Calculated properties

compound, space group, theory, remark, magnetic moment [μB/atom]
MnFeSiO4, Pnma, DFT (r2SCAN), -, 0.00
Au2SbSe3, P-1, r2SCAN+rVV10, -, 0.00
neodymium copper titanium oxide Nd2CuTiO6, P-1, DFT (r2SCAN), 4f moments left out, 0.00
Ti2MoCo4Al, P4/mmm, DFT (r2SCAN), -, 0.62
AgCo(SeO3)2, R3, r2SCAN+U, -, 0.00
yttrium tin selenide Y2SnSe4, R-3m, r2SCAN+rVV10, -, 0.00
strontium nickel carbide SrNi2C2, I4/mmm, DFT (r2SCAN), -, 0.00
rubidium beryllium oxide Rb2BeO2, I4/mmm, DFT (r2SCAN), -, 0.00
SrMnGeO5, P63/mmc, r2SCAN+U, -, 0.00
Er-Mo compound ErMo3, Fm-3m, DFT (r2SCAN), 4f moments left out, 0.00
CsMnIO6, P21/m, r2SCAN+U, the magnetic order is undecided, 0.33
Li3Co5Pt8, P4/mmm, DFT (r2SCAN), -, 0.81